{"formula": "O2 on a monolayer of Mo on W(110), bare", "xc": "BEEF-vdW (VASP, free layers: 2, k points: 12, layers: 4)", "O2 dissociation barrier height [eV]": 0.00, "ΔE for dissociative adsorption of O2 [eV]": -7.86, "Φ before O2 adsorption [eV]": 4.74}
{"formula": "O2 on Ir(111), bare", "xc": "r2SCAN (our DFT code, free layers: 2, k points: 12, layers: 4)", "O2 dissociation barrier height [eV]": 0.00, "ΔE for dissociative adsorption of O2 [eV]": -3.44, "Φ before O2 adsorption [eV]": 5.55}
{"formula": "O2 on Mo(110), with oxygen at 1/2 ML", "xc": "the mean of r2SCAN and BEEF-vdW", "O2 dissociation barrier height [eV]": 0.00, "ΔE for dissociative adsorption of O2 [eV]": -6.91, "Φ before O2 adsorption [eV]": 5.30}
{"formula": "O2 on 1/4 ML O/Rh(111) under -2% lattice strain", "xc": "HSE06 (VASP)", "O2 dissociation barrier height [eV]": 0.05, "ΔE for dissociative adsorption of O2 [eV]": -2.17, "Φ before O2 adsorption [eV]": 5.96}
{"formula": "O2 on (0001)-oriented ruthenium with an oxygen adlayer of 1/4 monolayer", "xc": "r2SCAN (VASP)", "O2 dissociation barrier height [eV]": 0.00, "ΔE for dissociative adsorption of O2 [eV]": -4.32, "Φ before O2 adsorption [eV]": 5.14}
{"formula": "O2 on 1/2 ML O/Pt(111) under +2% lattice strain", "xc": "the mean of r2SCAN and BEEF-vdW", "O2 dissociation barrier height [eV]": 1.49, "ΔE for dissociative adsorption of O2 [eV]": -0.06, "Φ before O2 adsorption [eV]": 6.12}